Computed values

| formula | case | theory | remark | 2D stress along the metal-oxygen chain axis (positive if tensile) [N/m] | 2D stress along the halogen-bridged axis (positive if tensile) [N/m] |
|---|---|---|---|---|---|
| two-dimensional NbOBr2 monolayer with the NbOI2-type lattice | at +4% biaxial strain, relaxed from a polar start | PBEsol | not checked against measurements | 3.06 | 2.63 |